First-principles data

When a (11-20)-oriented B4P3As surface (space group P3m1, trigonal) (8.1 Å slab) is calculated with HSE06, the calculated band gap is 1.77 eV.